Simulation summary

## hcp Ru (11-23)[1-100] symmetric tilt grain boundary containing Ti, area per solute atom of 0.83 nm²
r²SCAN results
remark: this method missed its lab check
minimum segregation energy over all sites, relative to a substitutional site in bulk Ru (negative if bound): -0.82 eV